{"compound": "a-SiO₂ (4.1 OH/nm²)", "system": "band of the Si-O stretch of OH bonded to Si (the lower in wavenumber of 2 such; one mode per cell) at the reacting site before the step O-H* + O-SiH3* → (O)2SiH2* + H2 (earlier: SiH3(NiPr2) binds at O-H and loses NiPr2 as HNiPr2), 1.5 nm² cell", "method": "r2SCAN+rVV10", "remark": "one small patch, and a learned potential made the glass", "mean bond distance of the stretching bonds [angstrom]": 1.629, "Cartesian force constant of the bonded pair projected onto the bond axis [eV/Å²]": 26.0}